Computed values

Crystal, Space group, Case, Theory, Surface energy [J/m2]
tetragonal C2 Nb1 Ti1(110) slab, P4/mmm, 8.8 Å slab, DFT (PBEsol), 1.68